Calculated properties

Yb4Rh7Sb6 (Im-3m) was studied in HSEsol, where its near-Fermi-level density of states (DOS, window half-width ≈ 0.4 eV) equals 0.486 states/eV per atom.
Within r2SCAN, a neutral Te vacancy (site 2 of 2) in Y4AsTe3 (Cmmm) (32-atom cell) is found to have a near-Fermi-level density of states (DOS, window half-width ≈ 0.4 eV) of 0.480 states/eV per atom.
Within HSE06, neutral chromium on the phosphorus site (Cr(P)) (9-fold site) in hexagonal UCr6P4 (P-6m2) (supercell size: 33 atoms) is found to have a near-Fermi-level density of states (DOS, window half-width ≈ 0.4 eV) of 0.649 states/eV per atom.
MnNi2Al3 (P4/mmm) was studied in LDA, where its near-Fermi-level density of states (DOS, window half-width ≈ 0.4 eV) equals 0.485 states/eV per atom, its degree of spin polarisation around E_F equals -4.27 % and its maximum site-projected spin moment equals 2.670 μB.
Within r2SCAN+SOC, a neutral carbon monovacancy (V(C)) (site 3 of 3) in rhombohedral HfTi4C5 (R-3m) (supercell size: 40 atoms) is found to have a near-Fermi-level density of states (DOS, window half-width ≈ 0.4 eV) of 0.187 states/eV per atom.
Within r2SCAN, Ba2Fe2OSe2F2 (I4/mmm) is found to have a near-Fermi-level density of states (DOS, window half-width ≈ 0.4 eV) of 0.243 states/eV per atom, a degree of spin polarisation around E_F of -92.07 % and a maximum site-projected spin moment of 3.468 μB.
Substitutional nickel on the palladium site (Ni(Pd)) (next to 2 Bi, 2 Mn and 8 Pd) in tetragonal MnPd6Bi (P4/mmm) (substitution level 1/24) was studied in HSEsol, where its near-Fermi-level density of states (DOS, window half-width ≈ 0.4 eV) equals 0.371 states/eV per atom, its degree of spin polarisation around E_F equals -7.26 %, its net magnetic moment of the simulation cell (spin only) equals 20.33 μB and its maximum site-projected spin moment equals 4.491 μB.
YZr11Ti12Ir12 (Cm) was studied in MS-B86bl, where its near-Fermi-level density of states (DOS, window half-width ≈ 0.4 eV) equals 0.755 states/eV per atom.
ScPt6Zn (P4/mmm) was studied in HSE06, where its near-Fermi-level density of states (DOS, window half-width ≈ 0.4 eV) equals 0.551 states/eV per atom.
monoclinic Mn2FePtNiPd7 (Cm) was studied in PBEsol, where its near-Fermi-level density of states (DOS, window half-width ≈ 0.4 eV) equals 0.862 states/eV per atom, its degree of spin polarisation around E_F equals -4.43 %, its maximum site-projected spin moment equals 3.825 μB and its E_mix (ref. Mn2FePtNi8 and Mn2FePtPd8, both Cm) equals 15.17 meV/atom.
Within r2SCAN, a neutral Cu vacancy (next to 6 Cu and 6 Zn) in NiCu7Zn4 (P-1) (24-atom cell) is found to have a near-Fermi-level density of states (DOS, window half-width ≈ 0.4 eV) of 0.328 states/eV per atom.
Within MS0, a neutral scandium monovacancy (V(Sc)) in tetragonal Sc2AgGa2 (P4/mbm) (supercell size: 30 atoms) is found to have a near-Fermi-level density of states (DOS, window half-width ≈ 0.4 eV) of 0.627 states/eV per atom.
Ti8O15 (P-1) was studied in MS0, where its near-Fermi-level density of states (DOS, window half-width ≈ 0.4 eV) equals 0.359 states/eV per atom, its degree of spin polarisation around E_F equals 45.58 % and its maximum site-projected spin moment equals 0.411 μB.
monoclinic RhPt8Al2 (C2/m) was studied in r2SCAN, where its near-Fermi-level density of states (DOS, window half-width ≈ 0.4 eV) equals 0.775 states/eV per atom.
hexagonal Ta2WVS8 (P-6m2) was studied in HSE06+D3(BJ) (remark: doubtful), where its near-Fermi-level density of states (DOS, window half-width ≈ 0.4 eV) equals 0.154 states/eV per atom.
Within GFN1-xTB (tight binding), monoclinic NbW3SSe7 (Pm) is found to have a near-Fermi-level density of states (DOS, window half-width ≈ 0.4 eV) of 0.520 states/eV per atom.
Within PBEsol, substitutional cobalt on the nickel site (Co(Ni)) in tetragonal GdNi2O4 (I41/a) (substitution level 1/8) is found to have a near-Fermi-level density of states (DOS, window half-width ≈ 0.4 eV) of 0.617 states/eV per atom, a degree of spin polarisation around E_F of -45.91 %, a net magnetic moment of the simulation cell (spin only) of 33 μB and a maximum site-projected spin moment of 6.871 μB.
Neutral tantalum on the tungsten site (Ta(W)) (site 3 of 3) in orthorhombic TaW3Se8 (Pmm2) (supercell size: 24 atoms) was studied in r2SCAN+D3(BJ), where its near-Fermi-level density of states (DOS, window half-width ≈ 0.4 eV) equals 0.393 states/eV per atom.
Within r2SCAN, BaMg2LaCo (P4/mmm) is found to have a near-Fermi-level density of states (DOS, window half-width ≈ 0.4 eV) of 0.679 states/eV per atom.
A neutral Si interstitial in Ge10SiC (Cm) (36-atom cell) was studied in AM05, where its near-Fermi-level density of states (DOS, window half-width ≈ 0.4 eV) equals 0.075 states/eV per atom.
Within PBEsol, substitutional hafnium on the titanium site (Hf(Ti)) in hexagonal TiPo (P63/mmc) (doped with 25% hafnium) is found to have a near-Fermi-level density of states (DOS, window half-width ≈ 0.4 eV) of 0.738 states/eV per atom.
Neutral titanium on the rhodium site (Ti(Rh)) in tetragonal YTi2Rh2 (I4/mmm) (supercell size: 25 atoms) was studied in HSE12, where its near-Fermi-level density of states (DOS, window half-width ≈ 0.4 eV) equals 0.658 states/eV per atom.
Within rVV10, a neutral selenium monovacancy (V(Se)) (site 1 of 2) in rhombohedral Pd3Se4 (R-3m) (supercell size: 28 atoms) is found to have a near-Fermi-level density of states (DOS, window half-width ≈ 0.4 eV) of 0.544 states/eV per atom.
Within r2SCAN+SOC, a neutral niobium interstitial (Nb(i)) in hexagonal Nb4InGaC2 (P-6m2) (supercell size: 32 atoms) is found to have a near-Fermi-level density of states (DOS, window half-width ≈ 0.4 eV) of 0.387 states/eV per atom.
B11 TiAu was studied in PBEsol+SOC, where its near-Fermi-level density of states (DOS, window half-width ≈ 0.4 eV) equals 0.601 states/eV per atom.
Within r2SCAN, orthorhombic V2SeS (Pmc21) is found to have a near-Fermi-level density of states (DOS, window half-width ≈ 0.4 eV) of 0.783 states/eV per atom and an E_mix (ref. VS and VSe, both Pnma) of 28.65 meV/atom.
Within PBEsol, rhombohedral HfNb4MoN6 (R3) is found to have a near-Fermi-level density of states (DOS, window half-width ≈ 0.4 eV) of 0.221 states/eV per atom, a Voigt–Reuss–Hill shear modulus of 204.3 GPa, an E_Hill of 509.6 GPa, a C11 of 599.5 GPa, a C12 of 222.9 GPa and a C13 of 182.1 GPa.
Within PBEsol, substitutional zirconium on the scandium site (Zr(Sc)) (site 2 of 2) in orthorhombic MgSc4In3 (Pmma) (substitution level 1/16) is found to have a near-Fermi-level density of states (DOS, window half-width ≈ 0.4 eV) of 0.832 states/eV per atom.
A neutral H interstitial in La8As3PSe4 (R-3m) (32-atom cell) was studied in PBEsol, where its near-Fermi-level density of states (DOS, window half-width ≈ 0.4 eV) equals 0.392 states/eV per atom.
A neutral aluminum monovacancy (V(Al)) (site 1 of 2) in trigonal La3Al4Si6 (P-3m1) (supercell size: 52 atoms) was studied in PBEsol, where its near-Fermi-level density of states (DOS, window half-width ≈ 0.4 eV) equals 0.324 states/eV per atom.
Ga substituting for Sn in Nb6IrSn (Pm-3) (1 in 4) was studied in r2SCAN, where its near-Fermi-level density of states (DOS, window half-width ≈ 0.4 eV) equals 0.964 states/eV per atom.
Within HISS, substitutional cadmium on the zinc site (Cd(Zn)) in tetragonal AgZnGa (I4mm) (substitution level 1/9) is found to have a near-Fermi-level density of states (DOS, window half-width ≈ 0.4 eV) of 0.206 states/eV per atom.